Simulation summary

Compound & Method & d$_{reactant}$(B-C), leaving ligand [angstrom] & Total Mayer-Wiberg bond order to the leaving ligand & Relaxed force constant (1/compliance constant) of the scissile bond [N/m] & Bader charge of the leaving ligand in the reactant [e] & Electronic dissociation energy with fragments kept at their geometries in the reactant [kJ mol⁻¹] \\
\hline
gas-phase reaction BH2(nPr) → BH2 + nPr & PBE0-D3(BJ) & 1.548 & 1.08 & 381 & -0.65 & 485 \\